DFT results

The (010) surface plane of scandium iron silicide Sc$_{2}$FeSi$_{2}$ (C2/m) (5.9 Å thick layer) was studied in DFT (r2SCAN), where its surface formation energy equals 1.96 J/m^2.
The (10$\bar{1}$0) surface plane of hafnium iridium aluminum silicide Hf$_{3}$IrAl$_{3}$Si$_{2}$ (P$\bar{6}$2m) (11.3 Å thick layer) was studied in r2SCAN+D3(BJ), where its workfunction equals 3.63 eV.
Within PET-MAD-S 1.6 (machine-learned potential), the (100) surface plane of Ba$_{2}$MgS$_{2}$I$_{2}$ (I4/mmm) (5.0 Å thick layer) is found to have a surface formation energy of 0.39 J/m^2.
Within DFT (r2SCAN), the (100) surface plane of barium bismuth oxide Ba$_{4}$Bi$_{2}$O (I4mm) (10.4 Å thick layer) is found to have an IP of 2.28 eV.
Within MEAM (force field), the (101) surface of Ni4Cu5 (I4/mmm) (9.5 Å film) is found to have a surface formation energy of 1.62 J/m^2.
Al$_{Zn}$ in copper zinc tin oxide Cu$_{2}$ZnSnO$_{4}$ (C2/m) (substitution level 1/4) was studied in DFT (PBEsol), where its substitution energy E$_{sub}$ equals -2.92 eV.
Within MS2, Sr$_{3}$Al$_{3}$Ge$_{2}$NbO$_{14}$ (P321) (remark: doubtful: it includes the strain energy of another functional's geometry) is found to have a formation enthalpy of -2.75 eV atom⁻¹.
MgCd5Te6 (R3) was studied in DD-r2SCANH, where its computed width of the largest electronic gap close to E$_{F}$ equals 2.226 eV and its computed gap between the highest occupied and lowest unoccupied levels equals 2.226 eV.
Within mBEEF, Vac$_{Ta}^{0}$ in Ta$_{3}$Mo$_{5}$ intermetallic (Im$\bar{3}$m) (supercell size: 32 atoms, chemical potential limit: Ta-rich) (remark: doubtful: it includes the strain energy of another functional's geometry) is found to have a ΔE$_{f}$ of 5.09 eV.
Within PBEsol+DMFT, the (101) surface plane of iron cobalt boride Fe$_{2}$CoB$_{2}$ (P4/mbm) (5.0 Å thick layer) is found to have a highest long-lived on-site d-electron moment in the paramagnetic (PM) phase of 2.016 μB and a maximum instantaneous local moment of a d shell of 2.430 μB.
ordered ZnS$_{0.5}$Se$_{0.5}$ (I$\bar{4}$2d) was studied in hybrid DFT (HSE06), where its computed band-gap energy equals 2.92 eV.
Within DFT (r2SCAN), the (100) surface of Zr2AuC (Cmcm) (4.9 Å film) is found to have a workfunction of 3.57 eV.